YSiTe3 (P-31m); r²SCAN+rVV10 and r²SCAN; hole effective mass including the polaron correction: 0.76 m0
rhombohedral GeTe(11-20) with a cubic Mo(100) overlayer; r²SCAN+rVV10 with HSE06 band edges (remark: this method failed a lab check: a barrier's change between two metals on one substrate); p-type Schottky barrier height: -0.07 eV
orthorhombic LiVO5Te (P212121, no. 19), vanadium antisite on the tellurium site, at the allowed chemical potentials that minimize its formation energy; r²SCAN with HSE06 band edges; formation energy at the VBM for charge state +1: -1.22 eV; formation energy at the VBM for charge state 0: 1.35 eV; formation energy at the VBM for charge state -1: 4.21 eV
monoclinic NaCu2Se2O10H2 (C2/m, no. 12); r2SCAN meta-GGA; net magnetization: 0.06 μ_B/atom
cubic Co6Sc12Ge (Im-3, no. 204); r2SCAN meta-GGA; magnon bandwidth W: 277 meV
orthorhombic TlVO9S2 (P212121, no. 19), chlorine substituting for oxygen, lattice site 4a (0.21 0.23 0.62), growth environment most favourable for its incorporation; r²SCAN with HSE06 band edges (remark: further charges may be stable); formation energy at the VBM for charge state +1: -0.21 eV
monoclinic TiAl4O8 (C2/m, no. 12), gadolinium substituting for titanium, at the allowed chemical potentials that minimize its formation energy; r²SCAN with HSE06 band edges (remark: further charges may be stable); formation energy at the VBM for charge state 0: 3.82 eV; formation energy at the VBM for charge state -1: 5.43 eV
cubic MnCrMoTi (F-43m, no. 216); r2SCAN meta-GGA; elastic stiffness C44: 43.4 GPa
monoclinic IrCa2Sr3 (C2/c, no. 15); r²SCAN+rVV10; principal component of the electric field gradient at the calcium site: -2.58 ×10²¹ V/m²; η_Q(Ca): 0.02; size of the Ca NMR quadrupolar coupling C_Q: 2.55 MHz; max. NQR freq. (Ca): 0.546 MHz; principal component of the electric field gradient at the iridium site: -4.05 ×10²¹ V/m²; η_Q(Ir): 0.08
tetragonal MgBaAsF (P4/nmm, no. 129), chromium substituting for magnesium; DD-RSH-CAM; charge-state transition level (2+/1+) referenced to the VBM: 0.03 eV; charge-state transition level (2+/1+) under the CBM: 2.60 eV; charge-state transition level (1+/0) referenced to the VBM: 0.46 eV; charge-state transition level (1+/0) under the CBM: 2.17 eV; charge-state transition level (0/1−) referenced to the VBM: 1.75 eV; charge-state transition level (0/1−) under the CBM: 0.88 eV
tetragonal PtFeMo2 (P4/mmm, no. 123); r2SCAN meta-GGA; principal component of the electric field gradient at the molybdenum site: 0.42 ×10²¹ V/m²; size of the Mo NMR quadrupolar coupling C_Q: 0.223 MHz; max. NQR freq. (Mo): 0.067 MHz
Zr5Pb3 on AlGaAs2(110); r²SCAN with HSE06 band edges (remark: this method failed its lab check); n-type Schottky barrier height: 0.62 eV; p-type Schottky barrier height: 1.12 eV
rhombohedral HgP2 (R3m, no. 160); r²SCAN+rVV10; principal component of the electric field gradient at the mercury site: 9.04 ×10²¹ V/m²; η_Q(Hg): 0.00; size of the Hg NMR quadrupolar coupling C_Q: 84.6 MHz; max. NQR freq. (Hg): 42.3 MHz
tetragonal TlPt5Si (P4/mmm, no. 123); r2SCAN meta-GGA; real part of the relative permittivity at 633 nm: -0.09
monoclinic WO8P2 (C2/m, no. 12), sulfur substituting for oxygen, Wyckoff 4i, x = 0.01, y = 0, z = 0.76, growth conditions giving the defect its lowest formation energy; r²SCAN+rVV10 with HSE06 band edges; defect formation energy E^f for a mid-gap Fermi level: 0.65 eV
orthorhombic RhSr2O3 (Immm, no. 71); r²SCAN+SOC; Rh orbital moment for magnetization along the a axis: 0.022 μB